r²SCAN-D4//ωB97X-D3(BJ) run on gas-phase conversion of ZrCl4 to Zr(CH3CH2O)Cl3 via protonolysis by CH3CH2OH with release of HCl (remark: the same calculation in ωB97M-V missed its lab check on transition metals' reaction enthalpies) finished: ΔH_rxn at 298 K = -7.6 kJ/mol
r²SCAN on HSE06 geometries run on Si-I, Ni at an interstitial site complexed with Se at a substitutional site, charge +1, spin 1/2, about Cs symmetry, nucleus: Si with 1 Ni at 2.31 Å, 3 Si at 2.34 to 2.36 Å and 1 Se at 2.68 Å, 4.21 Å from the atom with the most spin, mean of 2 alike (remark: probably depends on the cell's size) finished: spin-up minus spin-down electron count in the atom's Voronoi cell = 0.084 electrons
r²SCAN ΔSCF run on amorphous InGaZnO4, In atom (with a share of the trapped electrons; neighbours O at 2.07, 2.22 and 2.28 Å; nearest metal Zn at 3.05 Å; 2.08 Å from the defect) at an O vacancy holding one H (charge -1; as H on metal; the missing O was bonded to 3 In and 1 Zn; nearest metals In at 2.1 Å, In at 2.1 Å, In at 2.4 Å, Zn at 2.4 Å and Zn at 3.0 Å) (remark: not checked against measurements; a learned potential made the glass; it may ionize in a larger cell; metals trap two of the electrons, and in HSE06 such forms are almost never as stable as charge +1; without the cell's charged background, about 0.2 eV higher per unit of positive charge) finished: EB(In 3d) − ⟨EB(In 3d, defect-free film)⟩ = -1.17 eV
r²SCAN+rVV10 run on orthorhombic GeSe, substitutional Nb on the Ge site finished: minimum Nb–Se interatomic distance in charge state -1 = 2.62 angstrom, Nb off-site displacement, q = -1 = 0.84 angstrom, minimum Nb–Ge interatomic distance in charge state -2 = 2.56 angstrom, Nb off-site displacement, q = -2 = 0.88 angstrom
r²SCAN+rVV10//rev-vdW-DF2 run on reaction Ir(cod)(Cp)* + O* → Ir(cyclo[CCHCHCHCH])(cod)* + OH* on Ir(211), cod: 1,5-cyclooctadiene (remark: this method puts whole depositions too far uphill; an adsorbate's ring lies on the surface, and has nearly left its metal) finished: ΔE of reaction with adsorbates at infinite separation = -1.35 eV
rev-vdW-DF2 run on adlayer of acac on Al/Cu-terminated θ-CuAl2(101), 1.88 nm² cell, acac: acetylacetonate (remark: the surface itself rearranges) finished: φ (coverage 4.3 nm⁻²) = 3.28 eV, average net Bader charge on each adsorbate at 4.3 nm^-2 = -1.03 e
RPBE run on SnO2 (space group P42/mnm, No. 136), rutile-type, [010] shear of (001) planes, otherwise stress-free (remark: not checked against measurements) finished: critical engineering shear strain at the stress peak = 36.8 %
RPBE//rev-vdW-DF2 run on reaction Ni(tmeda)(C2H5)Cl* → Ni(tmeda)Cl* + C2H5* on Al-terminated Ni2Al3(10-11), tmeda: tetramethylethylenediamine (remark: a bond is so stretched that an adsorbate may be little more than its pieces; a pose with a barely broken bond is lower) finished: forward activation barrier from the adsorbed reactant = 0.31 eV
r²SCAN+rVV10 run on α-cristobalite SiO2(101) slab bearing 4.9 single silanols (≡Si-OH) per square nanometer of surface, gain peak (mostly the O-H stretch of hydrogen-bonded OH bonded to Si; the higher in wavenumber of 2 such) in the infrared difference spectrum (after less before, reacting groups only, field normal to the surface, 20 cm-1 line width) of the step Hf-O-H* + AlMe3 → Hf-O-AlMe2* + CH4 (earlier: HfCl4 binds at O-H and loses Cl as HCl, then H2O replaces the grafted group's Cl with OH, releasing HCl (three times)), in-plane cell area of 1.6 nm² (remark: such values missed their lab check in r2SCAN+rVV10; the product may have lower forms) finished: band position (harmonic approximation) = 3535 cm-1
PBEsol on r²SCAN geometries run on amorphous SiOₓ (x = 1.5) containing one interstitial Ni atom, charge state +2, EF at midgap, averaged over the lowest-energy site of each cell (remark: not checked against measurements; the glass is a bond-switching model; this method may prefer other sites) finished: solution energy referenced to bulk Ni = 5.01 eV, solution energy (atomic Ni reference) = -0.45 eV
PBEsol on r²SCAN geometries run on V2AlC (space group P63/mmc, No. 194), Mo diffusing by the vacancy mechanism, substitutional on the Al site, paired with V_Al (remark: not checked against measurements; activation energies built on it missed their lab check) finished: Em in the (001) plane = 1.21 eV, highest saddle-point energy for solute jumps, relative to the most stable solute–vacancy pair = 1.21 eV
r²SCAN + T-matrix and Boltzmann transport run on monoclinic HfO2 (space group P21/c), P on O's site, threefold O site, charge -1, P relaxed off the site, no free-carrier scattering, 1e20 defects/cm³, axes a < b < c (remark: this method missed its lab check on dopants that give free carriers; the defect's scattering is probably a little low; the host's anharmonic force constants fit less well than usual) finished: κph (∥ a, 300 K) = 10.2 W/m-K, κL along b at 300 K = 11.2 W/m-K, lattice thermal conductivity κL along c* at 300 K = 8.85 W/m-K